Simulation summary

Fm-3m Ir(111) on R-3m KNdTe2(10-14), fit 2 was studied in r2SCAN+rVV10 (remark: this method failed a lab check: work of separation), where its work of separation per unit area equals 1.58 J/m^2. Fm-3m Pt(111) on Cc Cu2SiS3(010) was studied in r2SCAN+rVV10, where its shortest film–substrate distance equals 2.25 Å and its interfacial dipole energy equals 0.842 eV. Within HSE06 + spin-orbit coupling, the In0.5625Al0.4375As0.9375P0.0625/Zn0.875Mg0.125S0.375Te0.625 heterojunction, strained to InAs0.3125P0.6875 (110) is found to have an E_v(first layer) - E_v(second layer) of 0.201 eV, a calculated E_g(first layer) of 1.19 eV and a calculated E_g(second layer) of 1.77 eV. Within r2SCAN with HSE06 band edges, a Be contact on CdZnTe2 (110) (remark: this method failed a lab check: a barrier's change between two contacts on one III–V crystal; this method failed a lab check: a barrier's change between two nitrides or other such compounds on Si or Ge) is found to have a Φ_Bn of 0.688 eV and a Φ_Bp of 0.789 eV. amorphous CaTiO3 on 4H-SiC was studied in r2SCAN meta-GGA (remark: a learned potential made the glass), where its insulator mass density ρ equals 3.19 g cm⁻³ and its relative permittivity of the insulating film at optical frequencies equals 3.72. Within r2SCAN+rVV10, Ir(111) on ZrO2(111) (baddeleyite structure) (remark: this method failed a lab check: a work of adhesion's change between two substrates) is found to have an interface separation energy of 1.29 J/m^2, an adhesion work (no more than twice the surface energy of the metal) of 1.29 J/m^2 and a contact angle of 124 degrees. AgCuS (010) [Cmcm] on top of NaYS2 (10-14) [R-3m] was studied in r2SCAN+rVV10, where its work of separation per unit area equals 0.465 J/m^2, its shortest film–substrate distance equals 2.83 Å and its interfacial dipole energy equals -0.181 eV. Within a dielectric-dependent hybrid + spin-orbit coupling, SrHf0.25Ti0.75O3/Sr0.5Pb0.5TiO3 on SrTiO3(001) (remark: this method failed a lab check: barrier for electrons) is found to have an E_c(second layer) - E_c(first layer) of -0.103 eV. a Cd contact on GaAs (100) was studied in r2SCAN meta-GGA, where its interfacial energy equals 0.575 J/m^2. Within r2SCAN meta-GGA, pyroxene-type BiGaO3 is found to have a K_0 of 94 GPa. Mo0.5W0.5S2 on PtSe2 was studied in r2SCAN+rVV10 with HSE06 band edges, where its E_c(top layer) - E_c(bottom layer) equals 0.142 eV. Within HSE06 + spin-orbit coupling, the Ge/ZnMgSe (Zn fraction 0.5625) heterojunction, strained to Ge (110) is found to have an E_v(first layer) - E_v(second layer) of 1.90 eV, a calculated E_g(first layer) of 0.716 eV and a calculated E_g(second layer) of 2.77 eV. Within r2SCAN+rVV10, Bi (0001) on rock salt-type KCl (001) is found to have an interlayer distance at the interface of 3.74 Å. Ni (111) [Fm-3m] on top of ZnO (0001)A [P63mc] was studied in r2SCAN+rVV10, where its shortest film–substrate distance equals 1.87 Å and its interfacial dipole energy equals -0.577 eV. Within r2SCAN meta-GGA, Mg2ZnSe2S (space group Cmc21) is found to have a mass per unit volume of 3.53 g cm⁻³, a formation energy ΔE_cp relative to the most competing phases of 30 meV/atom and an atomization energy per atom of 3.45 eV atom⁻¹. P21/c Bi2O3(010) on R-3m Bi2GeTe4(0001), fit 2 was studied in r2SCAN+rVV10 with HSE06 band edges, where its E_v(film) - E_v(substrate) equals -0.777 eV and its E_c(film) - E_c(substrate) equals 1.94 eV. Within a dielectric-dependent hybrid + spin-orbit coupling, K0.5Na0.5TaO3/Ba0.5Sr0.5TiO3 on K0.5Ag0.5NbO3(001) is found to have an E_v(first layer) - E_v(second layer) of -0.433 eV, a calculated E_g(first layer) of 3.91 eV and a calculated E_g(second layer) of 3.27 eV. Ge (100) [Fd-3m] grown on PbSe (100) [Fm-3m] was studied in r2SCAN+rVV10 with HSE06 band edges, where its E_v(film) - E_v(substrate) equals 0.171 eV and its E_c(film) - E_c(substrate) equals 0.531 eV. Within r2SCAN+rVV10 with HSE06 band edges, Pm-3m KMgF3(110) on P-3m1 BaMg2As2(0001) is found to have an E_v(film) - E_v(substrate) of -6.88 eV and an E_c(film) - E_c(substrate) of 1.34 eV. Na2Te (111) [Fm-3m] grown on GeO2 (101) [P42/mnm] was studied in r2SCAN+rVV10 with HSE06 band edges, where its E_v(film) - E_v(substrate) equals 2.23 eV and its E_c(film) - E_c(substrate) equals 1.20 eV. Within r2SCAN+rVV10 with HSE06 band edges, R-3m NaInSe2(10-14) on Pa-3 PtAs2(110) is found to have an E_v(film) - E_v(substrate) of -0.949 eV and an E_c(film) - E_c(substrate) of 0.117 eV. Within r2SCAN+rVV10 with HSE06 band edges, Ru7B3 (0001) [P63mc] deposited on SrZn2As2 (0001) [P-3m1] (remark: this method failed a lab check: a barrier's change between two metals on one substrate) is found to have a Φ_Bn of 0.592 eV and a Φ_Bp of 0.495 eV. Within r2SCAN+rVV10, Fm-3m Pd(111) on Fm-3m Au(111) is found to have a work of separation per unit area of 3.00 J/m^2, a shortest film–substrate distance of 2.62 Å and a Φ(film) − Φ(substrate) of 0.00941 eV. PrCd (110) [Pm-3m] on top of Cu2GeSe3 (010) [Cc] was studied in r2SCAN+rVV10 (remark: this method failed a lab check: work of separation), where its work of separation per unit area equals 2.12 J/m^2. I-42d CuGaSe2(110) on Pm-3m TlCl(110) was studied in r2SCAN+rVV10, where its work of separation per unit area equals 0.407 J/m^2, its shortest film–substrate distance equals 2.36 Å and its interfacial dipole energy equals 1.19 eV. P4/nmm HfSiS(001) on P-4m2 Si3Ge(110) [diamond structure (100)] was studied in r2SCAN+rVV10 with HSE06 band edges (remark: this method failed a lab check: a barrier's change between two metals on one substrate), where its Φ_Bn equals 0.674 eV and its Φ_Bp equals 0.151 eV. Within r2SCAN+rVV10, CrN (100) [Fm-3m] on top of TiO2 (100) [P42/mnm] is found to have a work of separation per unit area of 1.57 J/m^2, a shortest film–substrate distance of 1.92 Å and an interfacial dipole energy of -1.31 eV. P-6m2 GaSe(0001) on Fd-3m Si(111), fit 2 was studied in r2SCAN+rVV10 with HSE06 band edges, where its E_v(film) - E_v(substrate) equals -0.504 eV and its E_c(film) - E_c(substrate) equals 0.161 eV. As measured, the interface of Si with GaSe has a valence band offset of 0.74 eV (in size, amorphous Si on cleaved GaSe, photoemission) and a conduction band offset of 0.2 eV (GaSe's edge is the higher, amorphous Si on cleaved GaSe, photoemission). Within r2SCAN+rVV10, P63/mmc Be(10-11) on I4/mcm FeSn2(101) is found to have a work of separation per unit area of 1.76 J/m^2, a shortest film–substrate distance of 2.28 Å and a Φ(film) − Φ(substrate) of 0.887 eV. YOF (0001) [R-3m] grown on MoSe2 (0001) [P63/mmc], lattice match 2 was studied in r2SCAN+rVV10 with HSE06 band edges, where its E_v(film) - E_v(substrate) equals -2.16 eV and its E_c(film) - E_c(substrate) equals 3.10 eV. Within r2SCAN meta-GGA, GeSi7 (space group P-43m) is found to have a shear modulus of 67 GPa and a Young's modulus E of 163 GPa. Within r2SCAN+rVV10, Tc (0001) [P63/mmc] on top of InN (0001)A [P63mc] is found to have a shortest film–substrate distance of 1.97 Å and an interfacial dipole energy of -0.117 eV.